DFT results

Crystal  Symmetry  System  Theory  Remark  Result
substitutional Cr on the Hf site in freestanding 1T-HfS2 monolayer  -  -  HSE06  the spin is unsure; may be a broken-symmetry spin state; a carrier spreads over the cell; such sites, shapes and spins missed their lab check  total spin magnetization for charge state 0 2 Bohr magnetons
HZO  Pc, monoclinic  substitutional aluminum impurity at the zirconium site (Al_Zr), polar orthorhombic phase, Hf and Zr in alternate (001) planes, charge +1, spin 1, about C1 symmetry, nucleus: Zr with 7 O at 2.00 to 2.51 Å, 2.51 Å from the atom with the most spin  DD-PBE0 on HSE06 geometries  a lower, rearranged state exists; the isotropic part is numerically unsure by about 3 MHz; the isotropic part lacks core polarization  a_iso(⁹¹Zr) 2.18 MHz
HfCp(NMe2)3 adsorbed on bare Ti(0001)  -  coverage 0.84 per nm², intact  r²SCAN+rVV10  this method missed its lab check; the slab's magnetism is unchecked; the slab's magnetism is probably much exaggerated; at best metastable, as a reacted form is lower in r2SCAN+rVV10  ΔE_ads (negative means binding) -3.12 eV
solid Co(C7H10N2)2(C8H5F3NO)2 (C7H10N2 has SMILES CN(C)c1ccncc1, C8H5F3NO has SMILES [O-]C(=Cc1ccccn1)C(F)(F)F)  -  molecular crystal, space group P-1, 1 formula unit per primitive cell  rev-vdW-DF2  -  Co-O bond length (avg.) 2.026 Å; Co-N bond length (avg.) 2.152 Å; minimum intermolecular F–H distance 2.30 Å; minimum intermolecular C–H distance 2.72 Å; shortest intermolecular H···H distance 2.19 Å